DFT results

HSE06 gives H-adatom-decorated Cr_W in isolated 1L 2H-WS2 (remark: not checked against measurements) a complex binding energy (neutral pair from neutral constituents, positive means attraction) of 1.36 eV.
RPBE predicts that complex of one Si atom on an Co site and one Co vacancy in CoSi2 [#225] (remark: not checked against measurements) has a complex binding energy (Co vacancy and Si on Co's site, positive means attraction) of -0.13 eV.
r2SCAN+rVV10 gives free-standing monolayer 2H-WSe2 with C replacing Se next to a vacancy of Se in the opposite Se plane (remark: not checked against measurements) a complex binding energy (neutral pair from neutral constituents, positive means attraction) of 1.26 eV.
rev-vdW-DF2 gives free-standing monolayer 2H-MoTe2 with O replacing Te next to a vacancy of Te in the opposite Te plane (remark: not checked against measurements) a complex binding energy (neutral pair from neutral constituents, positive means attraction) of 0.51 eV.
HSE06 gives Nb on Mo's site beside an adatom of H in free-standing monolayer 2H-MoSe2 (remark: the same atoms are lower as another defect; not checked against measurements) a complex binding energy (neutral pair from neutral constituents, positive means attraction) of 1.38 eV.
PBEsol predicts that complex of one Si atom on an Ni site and one Ni vacancy in NiSi [#62] (remark: not checked against measurements) has a complex binding energy (Ni vacancy and Si on Ni's site, positive means attraction) of 0.26 eV.
r²SCAN predicts that Pd–Al vacancy pair in PdAl [#198] (remark: not checked against measurements) has a complex binding energy (Al vacancy and Pd vacancy, positive means attraction) of 0.22 eV.
r²SCAN predicts that complex of one Pd atom on an Al site and one Al vacancy in Pd2Al3 [#164] (remark: not checked against measurements; its lowest form is 2 × Al vacancy plus Pd interstitial) has a complex binding energy (2 × Al vacancy and Pd interstitial, positive means attraction) of 0.47 eV.
r²SCAN predicts that complex of one Si atom on an Ti site and one Ti vacancy in Ti5Si3 [#193] (remark: not checked against measurements; uses lower magnetic states in which it wasn't relaxed) has a complex binding energy (Ti vacancy and Si on Ti's site, positive means attraction) of 0.11 eV.
PBEsol gives complex of one Pt atom on an Al site and one Al vacancy in PtAl [#198] (remark: not checked against measurements) a complex binding energy (Al vacancy and Pt on Al's site, positive means attraction) of 0.29 eV.
rev-vdW-DF2 gives V_Se + V_Se (adjacent, same plane) in freestanding 1L GaSe (remark: not checked against measurements) a complex binding energy (neutral pair from neutral constituents, positive means attraction) of 0.18 eV.
RPBE predicts that Zr–Al vacancy pair in ZrAl [#63] (remark: not checked against measurements) has a complex binding energy (Al vacancy and Zr vacancy, positive means attraction) of 0.69 eV.
RPBE predicts that complex of one Al atom on an Ni site and one Ni vacancy in NiAl [#221] (remark: not checked against measurements) has a complex binding energy (Ni vacancy and Al on Ni's site, positive means attraction) of 0.07 eV.
r2SCAN+rVV10 predicts that substitutional Ti on the Mo site next to S vacancy in freestanding 2H-MoS2 monolayer (remark: not checked against measurements) has a complex binding energy (neutral pair from neutral constituents, positive means attraction) of 0.48 eV.
RPBE predicts that Ir–Si vacancy pair in IrSi [#62] (remark: not checked against measurements; the perfect crystal would probably distort at 0 K; the crystal distorts easily, so it may depend on the cell; may not be converged with the cell's size) has a complex binding energy (Si vacancy and Ir vacancy, positive means attraction) of 0.58 eV.
PBEsol predicts that complex of one Al atom on an Re site and one Re vacancy in Re2Al [#139] (remark: not checked against measurements) has a complex binding energy (Re vacancy and Al on Re's site, positive means attraction) of 1.00 eV.